{"compound": "AgRhP2O8", "space_group": "P-1", "method": "HSE06", "computed bandgap energy [eV]": 0.98}
{"compound": "SrZn6Ga2 intermetallic", "space_group": "P4/mmm", "method": "r2SCAN", "average volume per atom [Å³ per atom]": 17.4}